First-principles data

a-SiO₂ surface at a coverage of 4.1 Si-CH₃ nm⁻², etch step (*O)2Si(CH3)2 + HF(g) + HF(g) → (*O)2SiF(CH3) + CH4(g) + HF(g) (HF replacing CH3, with a second HF as the proton's relay), at the Si that starts bonded to O at 1.64, O at 1.65, C at 1.84 and C at 1.85 Å, whose 1.85 Å bond breaks, 1.45 nm² cell by RPBE//r2SCAN+rVV10 (remark: r2SCAN+rVV10 missed its lab check on barriers; may include the release of crowding strain; one patch of a glass that a learned potential made; one site of one small amorphous model) -> energy barrier from the adsorbed reactants to the transition state 2.24 eV, ΔETS vs. isolated reactants 1.83 eV, transition-state energy relative to the adsorbed products 3.32 eV